Computed values

TiO2 in the rutile structure with Sc on 1 of the Ti sites and F on 1 of the O sites in 8 formula units, lowest-energy atomic arrangement found, Imm2 after optimization at zero stress; DD-PBE0 on r²SCAN+rVV10 geometries (remark: not checked against measurements); calculated band gap: 3.39 eV
tetragonal (P42/nmc) ZrO2 with Al on 9.38% of the cation sites and V on 9.38% of the cation sites, stress-free, one quasi-random Zr26Al3V3O64 cell; HSE06 on r²SCAN+rVV10 geometries (remark: not checked against measurements; the tetragonal cell is distorted, and is tetragonal only on average); calculated band gap (counting any defect levels): 3.77 eV
lithium- and phosphorus-codoped wurtzite AlN, with 8.33% and 8.33% of cation sites occupied, respectively, no applied stress, one SQS realization with cell contents Al40Li4P4N48; GGA-PBEsol (remark: the same calculation in HSE06 missed its lab check); calculated band gap (counting any defect levels): 1.40 eV
nonpolar orthorhombic Pbcn HfO2 co-doped with 6.25 cat.% Al and 3.12 cat.% Si and charge-compensated by vacancies on 1.56% of the oxygen sites, no applied stress, one SQS realization with cell contents Hf29Al2SiO63; r²SCAN (remark: not checked against measurements); calculated band gap (counting any defect levels): 4.31 eV
wurtzite-type Al0.75Sc0.25N with gallium substituted on 16.7% of the cation sites, (0001) layer under equibiaxial strain of +1%, one Al28Sc12Ga8N48 special quasi-random cell, domain-wall-free polarity inversion through the h-BN-like layered structure; HSE06 on r²SCAN+rVV10 geometries; calculated band gap (at the transition state): 3.00 eV
La-doped layered hexagonal GaN (8.33% of cation sites, layers held flat), epitaxial constraint: wurtzite-phase (0001), biaxial strain -2%, single quasirandom configuration, Ga44La4N48; HSE06 on r²SCAN+rVV10 geometries (remark: this method missed its lab check); calculated band gap (counting any defect levels): 2.26 eV
charge-compensated Ga/Sc co-doped polar orthorhombic ZrO2 (Pca2_1) with Ga on 3.12% and Sc on 3.12% of cation sites and vacancies on 1.56% of O sites, no applied stress, one SQS realization with cell contents Zr30GaScO63; r²SCAN+rVV10 (remark: not checked against measurements); calculated band gap (counting any defect levels): 3.96 eV
wurtzite-type AlN with yttrium substituted on 8.33% of the cation sites, zero stress, one Al44Y4N48 SQS supercell, coherent switching path through the planar layered-hexagonal structure; HSE06 on r²SCAN+rVV10 geometries; calculated band gap (at the transition state): 4.06 eV
P42/nmc tetragonal ZrO2, Ca on 3.12% of cation sites, compensating O vacancies on 1.56% of O sites, Zr31CaO63 SQS supercell, one configuration, matched to the polar phase's (111) plane at -1% biaxial strain, own lowest-energy orientation; r²SCAN+rVV10 (remark: not checked against measurements); calculated band gap (counting any defect levels): 4.43 eV
Pca2₁ Hf0.5Zr0.5O2 with 3.12% Ti on the cation sites, no applied stress, one SQS realization with cell contents Zr16Hf15TiO64; HSE06 on r²SCAN+rVV10 geometries (remark: not checked against measurements); calculated band gap (counting any defect levels): 4.69 eV
wurtzite GaN with Li on 8.33% of the cation sites and Ta on 8.33% of the cation sites, stress-free, one quasi-random Ga40Li4Ta4N48 cell; HSE (remark: this method missed its lab check); calculated band gap (counting any defect levels): 2.25 eV
charge-compensated Y/Ce co-doped polar orthorhombic Hf0.5Zr0.5O2 (Pca2_1) with Y on 6.25% and Ce on 3.12% of cation sites and vacancies on 1.56% of O sites, zero stress, one Zr15Hf14Y2CeO63 SQS supercell, coherent switching, oxygen moving across the cation planes, Pbcm pathway; HSE06 on r²SCAN+rVV10 geometries; calculated band gap (at the transition state): 3.42 eV